Computed values

transition-state theory on r2SCAN+rVV10 run on Si(111), with one H on each top Si atom, etch step (*Si)Si(OH)3 + H2O(g) → *SiH + Si(OH)4(g) (H2O breaking the last Si-Si back bond), 1.15 nm² cell (remark: this method missed its lab check on barriers; the reference surface relaxed to a lower form) finished: log10 of the rate per empty site in s⁻¹ for gas-phase reactant at 1 Torr crossing the barrier at 25 °C = -13.5, log10 of the rate per empty site in s⁻¹ for gas-phase reactant at 1 Torr crossing the barrier at 250 °C = -6.9, log10 of the rate per empty site in s⁻¹ for gas-phase reactant at 1 Torr crossing the barrier at 600 °C = -3.3, log10 of the rate constant (s⁻¹) from the adsorbed state at 25 °C = -10.2, log10 of the rate constant (s⁻¹) from the adsorbed state at 250 °C = -0.6, log10 of the rate constant (s⁻¹) from the adsorbed state at 600 °C = 4.5
transition-state theory on r2SCAN+rVV10 run on a-SiO2 with 4.1 surface OH sites per nm², etch step (*O)3SiF + CF4(g) → (*O)2SiF2 + *OCF3 (CF4 breaking the Si-O back bond), Si site, starting coordination 1 F (1.56 Å) + 3 O (1.61, 1.62, 1.63 Å), rupture of the 1.63 Å bond, lateral cell area 1.45 nm² (remark: this method missed its lab check on barriers; one patch of a glass that a learned potential made; one site of one small amorphous model; the surface is metastable, as it has a lower form) finished: log10 reaction rate (s⁻¹ per free site, from gas, 1 Torr, 25 °C) = -39.2, log10 reaction rate (s⁻¹ per free site, from gas, 1 Torr, 250 °C) = -21.4, log10 reaction rate (s⁻¹ per free site, from gas, 1 Torr, 600 °C) = -11.7, log10 of the rate constant in s⁻¹ for reaction from the adsorbed state at 25 °C = -38.8, log10 of the rate constant in s⁻¹ for reaction from the adsorbed state at 250 °C = -17.0, log10 of the rate constant in s⁻¹ for reaction from the adsorbed state at 600 °C = -5.4